With evGW@r2SCAN, we obtain for CaO₂ (calcium oxide) (C2/c) a computed band-gap energy of 7.44 eV.